Task: estimate the r2SCAN+rVV10 result for epitaxial Ta strained to the in-plane lattice of Rh(100) (2 ML film).
Answer: vacuum level relative to the Fermi level 5.16 eV, shortest distance between the first layer and substrate Rh atoms 2.80 angstrom, Bader atomic charge averaged over the first layer 0.62 e, magnitude of the Hirshfeld spin moment per top-layer atom 0.00 μB and d-band center (ε_d) of the topmost layer relative to E_F 1.16 eV

Task: estimate the rev-vdW-DF2 result for an adlayer of tmeda on Ni/Si-terminated NiSi(010) (axes b < a < c) (1.16 nm² cell, tmeda: tetramethylethylenediamine).
Answer: WF at 1.7 per nm² 2.75 eV, Δq_Bader per adsorbate (mean, negative for electron gain) at 1.7 nm⁻² -0.03 e, WF at 2.6 per nm² 2.50 eV and Δq_Bader per adsorbate (mean, negative for electron gain) at 2.6 nm⁻² -0.04 e

Task: estimate the rev-vdW-DF2 result for surface-bound CH3O on the Al-terminated (001) plane of theta-phase CuAl2 (periodic surface cell of 1.46 square nanometres) (remark: lies above a mixture of thinner and denser layers in rev-vdW-DF2).
Answer: WF at 4.1 per nm² 2.58 eV, Δq_Bader per adsorbate (mean, negative for electron gain) at 4.1 nm⁻² -0.98 e, WF at 6.8 per nm² 2.15 eV and Δq_Bader per adsorbate (mean, negative for electron gain) at 6.8 nm⁻² -0.96 e

Q: What does r²SCAN give for a free-standing 1.11 nm thick (111) film of cubic Ir (space group Fm-3m, no. 225) (5 ML thick) (remark: this method missed its lab check on elements' work functions)?
A: The workfunction ϕ is 5.57 eV.